Simulation summary

With DFT-r2SCAN, we obtain for CuNi<sub>2</sub>Mn (P4/mmm, no. 123) a bulk modulus of 174 GPa.
With r2SCAN+rVV10, we obtain for ordered In<sub>0.5</sub>Al<sub>0.5</sub>I<sub>2</sub> (P2<sub>1</sub>/m, no. 11) a bulk modulus of 11 GPa.